- Sr3Fe2SnO9 (space group P-3), V(Sr)[0] (site 2 of 2), 45-atom cell, from the pure elements: r2SCAN+rVV10 (remark: doubtful: it includes the strain energy of another functional's geometry) defect formation energy 9.03 eV
- Ga2Al3As3Sb2 (space group Imm2): HSE06 E_form -0.41 eV atom⁻¹